Simulation summary

Compound  Symmetry  System  Functional  Remark  Result
BeCd2O3  Cmc2_1  O_i, growth conditions most conducive to defect formation  r2SCAN with HSE06 band edges  -  ΔHf (EF = E_VBM + Eg/2) 2.63 eV
In2S2SeSi  P-1  -  r2SCAN+rVV10  -  formation energy -0.54 eV atom⁻¹
Mg3N4SrTi  I4_1/a  C_N, 16f site at (0.08, 0.08, 0.69)  DD-RSH-CAM  -  (+/0) CTL above the VBM 1.08 eV; donor ionization energy (+/0) 2.99 eV; acceptor ionization energy (0/−) 1.82 eV; (0/−) CTL below the CBM 2.25 eV
spinel O4Sc2Zn  -  Dy_Sc  r2SCAN with HSE06 band edges  -  emission linewidth at 300 K for electron capture by the +1 charge state 0.55 eV
2H-BaMnO3(21-30) slab  P6_3/mmc  O termination above O, Ba and O  r2SCAN+U  -  on-site magnetic moment μ of the outermost Mn atoms 2.47 μ_B
BaRuO4F  P-1  (001) surface, ending in 2 O over Ru, from the bulk band edges  r2SCAN meta-GGA  -  ionization energy 5.26 eV
GaAlSb (Ga content 24.4%)  F-43m  random substitutional alloy  HSE06 hybrid DFT  -  calculated electronic band gap 1.66 eV
c-In2O3  -  Ge_In-C_O complex  r2SCAN meta-GGA  at or just beyond a band edge in HSE06  (3+/0) CTL above the VBM 1.83 eV
Fe(OH)Br  C2/m  -  r2SCAN+U+rVV10  -  nearest-neighbour bond length d(O–H) 0.97 Å; nearest-neighbour bond length d(Fe–O) 2.08 Å; nearest-neighbour bond length d(Fe–Br) 2.64 Å
ordered GeSe0.875S0.125  P-1  Ga_Ge, Wyckoff 2i, x = 0.35, y = 0.46, z = 0.12, growth conditions giving the defect its lowest formation energy  r2SCAN+rVV10 with HSE06 band edges  -  ΔHf (EF = E_VBM + Eg/2) 0.92 eV
CTaV2(010) slab  Cmcm  C termination above 2 V  r2SCAN meta-GGA  -  mean of the two principal surface stresses (tension positive) 4.9 N/m
Heusler Ru2SnTi  -  v_Ti, growth conditions most conducive to defect formation  r2SCAN with HSE06 band edges  further charges may be stable  E_f(q = -4, EF = E_VBM) 1.21 eV
Ga2O4Zn  Imma  v_O^0, O-rich environment, lattice site 8h, frac. coords 0 0.01 0.24  r2SCAN meta-GGA  -  formation energy before relaxation 5.05 eV; change in total magnetization 0.0 μ_B
cubic antiperovskite AsCa3N(100) slab  -  half a plane of Ca2N termination above CaAs  r2SCAN meta-GGA  -  unoccupied surface-state position below the conduction band edge 0.49 eV; mean of the two principal surface stresses (tension positive) 1.0 N/m
BaOSZn(001) slab  Cmcm  half a plane of BaZnS termination above O, from the bulk band edges  r2SCAN meta-GGA  -  electron affinity 1.51 eV
ZnSnP14  Pnma  N on P's site, site 8d at 0.14 0.05 0.12, in the growth that favours it most  r2SCAN with HSE06 band edges  -  ΔHf (EF = E_VBM + Eg/2) 1.19 eV
hexagonal La2O3  P-3m1  Ge on La's site next to a vacancy of La  HSE06 hybrid DFT  some electrons of Ge_La–v_La(-6) may be the host's own; Ge_La–v_La(-6) may not be converged; Ge_La–v_La can rearrange into a lower defect; the host may rearrange around Ge_La–v_La(-6)  complex binding energy (> 0 is attractive) for EF at the CBM -0.72 eV
zinc-blende SiGe  F-43m  Sb on Si's site next to Sb on Si's site, an ordered alloy  HSE06 hybrid DFT  -  complex binding energy (> 0 is attractive) for Sb_Si^+ + Sb_Si^+ -> (Sb_Si-Sb_Si)^2+ -0.32 eV
monoclinic HfO2  P21/c  Ca on Hf's site next to Sn on Hf's site  r2SCAN meta-GGA  -  lowest energy found relative to the nearest-neighbour configuration for defects 4.54 Å apart in charge state -2 0.08 eV
ClPoRh  C2/m  -  HSE06 hybrid DFT  -  calculated bandgap in the monolayer limit 2.30 eV
F2Ge2Ho3LiO8  C2/c  Mg_Li, growth conditions most conducive to defect formation  r2SCAN with HSE06 band edges  -  E_f(q = +1, EF = E_VBM) -3.37 eV; E_f(q = -1, EF = E_VBM) 6.46 eV
Ba2NbO6Tb(001) slab  I4/m  O termination above 2 Ba, from the bulk band edges  HSE06 hybrid DFT  4f levels left out  electron affinity 0.23 eV
Ca4NiO6  R-3c  self-localized electron  r2SCAN meta-GGA  -  energy gain upon self-trapping 0.56 eV; trap level below the conduction band edge 1.35 eV; distortion energy E_dist 0.79 eV; hopping activation energy Ea 0.18 eV
GeO5ScY(11-2) slab  C2/c  O termination above O and O, from the bulk band edges  HSE06 hybrid DFT  -  electron affinity 2.19 eV
KNbPdTe3  P21/m  (001) surface, ending in Te over Te and Nb  r2SCAN+rVV10  -  mean of the two principal surface stresses (tension positive) 0.8 N/m
F3Tl(010) slab  Pnma  F termination above TlF  r2SCAN meta-GGA  -  Δz of surface F (positive away from the slab center) -0.03 Å
Hf2N2S  Immm  N_S  r2SCAN with HSE06 band edges  -  unpaired-electron count n_unp at a net charge of 0 1; unpaired-electron count n_unp at a net charge of -1 0.00
GaNbO4  C2/m  v_Nb  r2SCAN with HSE06 band edges  further charges may be stable  zero-phonon line for hole capture in charge state -2 2.89 eV; relaxation energy for hole capture in charge state -2 1.11 eV; mean phonon energy Eph for capture of a hole by the -2 charge state 77 meV; classical barrier for nonradiative hole capture in charge state -2 0.72 eV; luminescence band maximum for radiative capture of a hole by the defect with charge -2 1.79 eV; PL FWHM (300 K, hole capture, initial charge -2) 0.72 eV
AsIn3Se6  P-1  In_i  r2SCAN+rVV10 with HSE06 band edges  further charges may be stable  PL FWHM (300 K, hole capture, initial charge +2) 0.33 eV
BaNiO5Y2(010) slab  Immm  2 O termination above BaY2NiO  r2SCAN+U  -  unoccupied surface-state position below the conduction band edge 0.22 eV; mean of the two principal surface stresses (tension positive) 2.0 N/m
ordered In0.5Al0.5As  R3m  v_As, 3a site at (0, 0, 0.62)  r2SCAN+rVV10 with HSE06 band edges  -  (+/0) CTL above the VBM 0.54 eV; donor ionization energy (+/0) 0.85 eV; acceptor ionization energy (0/−) 0.77 eV; (0/−) CTL below the CBM 0.61 eV
Eu2H2O3  P-3m1  -  r2SCAN+rVV10  -  saturation magnetic polarisation Js 1.73 T; Fermi-level spin polarization 100 %